DFT results

[PET-MAD-S 1.6 (machine-learned potential)] GaCdPd6 (P-6m2, No. 187) (remark: doubtful: the cell and its end members may not have kept one structure): alloy formation enthalpy from the P63/mmc parent compounds Pd3Cd and Pd3Ga = 13.80 meV atom⁻¹